Calculated properties

formula & symmetry & functional & result \\
\hline
FrGdW2O8 & C2/c, no. 15 & r2SCAN+U & electrons per atom (filled shells, Gd 5d) 1.1; band centre from the valence band top (filled shells, Gd 5d) -2.74 eV; electrons per atom (filled shells, Gd 4f) 7.1; band centre from the valence band top (filled shells, Gd 4f) -2.52 eV; electrons per atom (filled shells, W 5d) 3.0; band centre from the valence band top (filled shells, W 5d) -3.76 eV \\
MgMn2RuC & P4/mmm, no. 123 & r2SCAN meta-GGA & electrons per atom (filled shells, Mn 3d) 5.6; band centre from the Fermi level (filled shells, Mn 3d) -2.89 eV; electrons per atom (filled shells, Ru 4d) 7.4; band centre from the Fermi level (filled shells, Ru 4d) -2.57 eV; electrons per atom (filled shells, C 2p) 3.5; band centre from the Fermi level (filled shells, C 2p) -5.05 eV \\
LuTaO4 & P21/c & r2SCAN meta-GGA & electrons per atom (filled shells, Lu 5d) 1.1; band centre from the valence band top (filled shells, Lu 5d) -2.74 eV; electrons per atom (filled shells, Lu 4f) 14; band centre from the valence band top (filled shells, Lu 4f) -1.52 eV; electrons per atom (filled shells, Ta 5d) 2.3; band centre from the valence band top (filled shells, Ta 5d) -3.73 eV \\
K2BaHgSb2 & Pmc2_1, no. 26 & r2SCAN+rVV10 & electrons per atom (filled shells, Sb 5s) 1.8; band centre from the valence band top (filled shells, Sb 5s) -8.46 eV; electrons per atom (filled shells, Sb 5p) 4.6; band centre from the valence band top (filled shells, Sb 5p) -1.30 eV \\